First-principles data

orthorhombic ScAgSe2 (P212121, no. 19), (100) surface, 4.0 Å film by HSE06 hybrid DFT -> computed band gap 2.73 eV
orthorhombic CaPtAl (Pnma, no. 62) by HSEsol -> computed band gap 0.00 eV
As7P (P1) by vdW-DF2 -> shear modulus (Hill average) 9.42 GPa, Young's modulus (Hill average) 24.79 GPa, energy of mixing from P and As in the Cmce structure 13.58 meV/atom, Poisson's ratio (Hill average) 0.316
rhombohedral MgIn2SnO6 (R3, no. 146), Va_{Sn}^{×} defect, 40-atom cell, from the pure elements by DFT-LDA (remark: doubtful: it includes the strain energy of another functional's geometry) -> formation energy 11.77 eV
cubic Y2CoZn (Fm-3m, no. 225) by r2SCAN+rVV10 (remark: doubtful: it includes the strain energy of another functional's geometry) -> formation energy -0.16 eV/atom
CaPt7Sb2P2 (I4/mmm), In substituting for Sb, 1 in 4 by GGA-PBEsol -> substitution energy 0.16 eV
L12 TiPt3 (Pm-3m, no. 221), Zn_{Ti} defect, 1 in 8 by PET-OMat-S (machine-learned potential) -> substitution energy 1.12 eV
orthorhombic ZnCd2Te3 (Cmc21, no. 36) by PET-MAD-S 1.6 (machine-learned potential) -> formation energy -0.58 eV/atom
trigonal CsYSnCl6 (P312, no. 149), (11-20) surface, 3.6 Å film by GGA-PBEsol -> ionization potential 6.45 eV
BaSr3Zn2 (P4mm), (110) surface, 8.3 Å film by r2SCAN meta-GGA (remark: doubtful) -> density of states within about 0.2 eV of the Fermi level 1.024 states/eV per atom
hexagonal CoAl3 (P63/mmc, no. 194), (0001) surface, 3.7 Å film by rVV10 -> work function 3.95 eV
monoclinic wolframite-type CuWO4, (010) surface, 11.0 Å film by r2SCAN meta-GGA (remark: not the ground state) -> ionization potential 7.67 eV
tetragonal Sc5Au4In (P4/mmm, no. 123) by PET-MAD-S 1.6 (machine-learned potential) -> formation energy -0.78 eV/atom
trigonal Nb2C (P-3m1, no. 164), Sn_{Nb} defect, 1 in 18 by optB86b-vdW -> density of states within about 0.4 eV of the Fermi level 0.464 states/eV per atom
SmBi2O4Br (P4/mmm), neutral Br vacancy, 32-atom cell by GGA-PBEsol -> mean outward shift of the defect site's first shell of neighbours -0.001 Å, largest shift of a host atom 0.029 Å
YPtAg (Cmcm) by r2SCAN+SOC -> density of states within about 0.2 eV of the Fermi level 0.400 states/eV per atom